At the DFT-LDA level, a sheet of HfVS4 (P2/m) (2 layers) shows a N(E) within ~0.2 eV of E_F of 0.590 states/eV per atom, a spin polarisation near the Fermi level of 53.64 % and a max. atomic spin moment m_s of 0.744 Bohr magnetons.
At the GGA-PBEsol level, hexagonal ReRu3(0001) surface (P6_3/mmc, hexagonal) (film thickness 6.4 Å) shows a N(E) within ~0.2 eV of E_F of 0.769 states/eV per atom.